Computed values

r²SCAN gives Ba3Mo2O8 (310) [C2/c, #15] a surface energy of 0.6 J/m2. the study of a defect (r2SCAN+rVV10, against HSE06's band edges, with one trapped carrier's self-interaction removed) predicts that Bi on Te's site in MgCd3Te4 [P-43m] has a defect's formation energy in mid-gap, under the growth that favours it of 1.11 eV. r²SCAN predicts that B4Ca2CoRu3 (11-1) [C2, #5] (spin polarization neglected) has a surface energy of 1.6 J/m2. r2SCANh predicts that N2WY [P-1, #2] has a net moment of 0.0 μB/atom. r²SCAN predicts that Ca2Cu17 [R-3m, #166] has a volume of 14 Å³/atom. r2SCAN+rVV10 predicts that AgBaInSn2 (100) [I-4m2, #119] has a surface energy of 0.6 J/m2. r2SCAN+rVV10 gives the (01-18) surface of Ti3WC4 [R-3m] a work function of 4.0 eV. r2SCAN, with the LDA for the positron gives pyrochlore Mn2O7Sb2 a positron lifetime in the perfect crystal of 152 ps. HSE06 predicts that Ge2Lu2O7 [C2/m, #12] has a calculated least direct gap of 5.75 eV. Experiment gives Al3Ni (Pnma) a band gap of 0 eV (metallic, no gap). r²SCAN predicts that Al3Ni [Pnma, #62] has a calculated band gap of 0.0 eV. r²SCAN gives YMg2Ga4 [Immm] a shear modulus of 43 GPa and a Young's modulus of 106 GPa. r2SCAN+rVV10 predicts that NSb [Cmc21, #36] has a density of 6.11 g/cm³ and a cohesive energy of 3.47 eV/atom.